{"compound": "3-fold V_O beside the dopant in Sr-doped polar HfO2 with Δμ(O) = −4.5 eV", "method": "r²SCAN (Freysoldt)", "energy depth of the first captured electron [eV]": 1.47, "first-electron optical trap depth [eV]": 2.50, "effective correlation energy U_eff [eV]": 0.654, "E_bind [eV]": 2.52}